Simulation summary

LaCuSe2 in C2/m | r2SCAN meta-GGA | average distance from the La site to its 9 nearest neighbors 3.168 Å